When the band of the antisymmetric Si-O stretch of OH bonded to Si (mixed with the bend of OH bonded to Si; one mode per cell) at the reacting site before the step O-H* + (O)2Hf(C5H5)(NMe2)* → (O)3Hf(C5H5)* + HNMe2 (earlier: HfCp(NMe2)3 binds at O-H and loses NMe2 as HNMe2, then the grafted group loses NMe2 as HNMe2 to another O-H) on amorphous SiO2 surface with 4.1 OH groups per nm² (cell area 1.5 nm²) is calculated with rev-vdW-DF2 (remark: such values missed their lab check in r2SCAN+rVV10; one small patch, and a learned potential made the glass), the harmonic frequency ω is 1020 cm^-1.